Computed values

FePd4Ni4 (I4/mmm) was studied in GGA-PBEsol, where its density equals 10.55 g/cc, its mean nearest-neighbour distance equals 2.541 angstrom, its lattice parameter a equals 7.884 angstrom, its unit-cell edge length c equals 3.626 angstrom and its mean bond length between the Pd site and its 12 nearest neighbours equals 2.620 angstrom. Au2Ge (Fm-3m) was studied in r²SCAN (remark: doubtful), where its density equals 13.37 g/cc. Within GGA-PBEsol, MgBeZn2S4 (I-42m) is found to have a density of 3.269 g/cc, a mean nearest-neighbour distance of 2.206 angstrom, a lattice parameter a of 5.357 angstrom, a unit-cell edge length c of 10.35 angstrom and a mean first-shell distance at the S site of 2.112 angstrom. ScAu4Sn (F-43m) was studied in r²SCAN, where its density equals 13.23 g/cc, its mean nearest-neighbour distance equals 2.918 angstrom, its lattice parameter a equals 7.817 angstrom and its mean bond length between the Au site and its 6 nearest neighbours equals 2.764 angstrom. Within GGA-PBEsol, MgNbOsAl (F-43m) is found to have a density of 9.050 g/cc, a mean nearest-neighbour distance of 2.711 angstrom, a lattice parameter a of 6.261 angstrom and a mean bond length between the Os site and its 8 nearest neighbours of 2.711 angstrom. KGaGeO4 (C2) was studied in r²SCAN, where its density equals 3.578 g/cc, its mean nearest-neighbour distance equals 1.891 angstrom, its lattice parameter a equals 7.770 angstrom, its unit-cell edge length b equals 22.59 angstrom, its unit-cell edge length c equals 5.497 angstrom and its conventional unit cell angle β equals 134.9 deg. Within r²SCAN, ZnRuPd6 (P4/mmm) (remark: doubtful: the run may have ended in a false, metastable or unconverged electronic or spin state) is found to have a density of 11.45 g/cc, a mean nearest-neighbour distance of 2.731 angstrom, a lattice parameter a of 3.874 angstrom, a unit-cell edge length c of 7.780 angstrom and a mean bond length between the Ru site and its 12 nearest neighbours of 2.732 angstrom. Within GGA-PBEsol, Ca5Li2 (C2/c) is found to have a density of 1.438 g/cc, a mean nearest-neighbour distance of 3.390 angstrom, a lattice parameter a of 16.98 angstrom, a unit-cell edge length b of 5.805 angstrom, a unit-cell edge length c of 10.26 angstrom and a conventional unit cell angle β of 101.9 deg. Ti3Co4 (I4/mmm) was studied in r²SCAN, where its density equals 6.793 g/cc, its lattice parameter a equals 2.998 angstrom and its mean first-shell distance at the Co site equals 2.658 angstrom. LaNi7O12 (Im-3) was studied in r²SCAN, where its density equals 6.574 g/cc, its mean nearest-neighbour distance equals 1.911 angstrom, its lattice parameter a equals 7.209 angstrom and its mean bond length between the La site and its 12 nearest neighbours equals 2.599 angstrom. Within GGA-PBEsol, Mn3Fe9NiPt2 (Cm) (remark: doubtful) is found to have a density of 10.73 g/cc, a mean nearest-neighbour distance of 2.407 angstrom, a lattice parameter a of 4.440 angstrom, a unit-cell edge length b of 7.563 angstrom, a unit-cell edge length c of 10.46 angstrom and a conventional unit cell angle β of 100.5 deg. Within GGA-PBEsol, Cr3Fe (Cmcm) is found to have a density of 8.033 g/cc, a mean nearest-neighbour distance of 2.392 angstrom, a lattice parameter a of 5.604 angstrom, a unit-cell edge length b of 7.917 angstrom, a unit-cell edge length c of 3.948 angstrom and a mean bond length between the Fe site and its 14 nearest neighbours of 2.579 angstrom.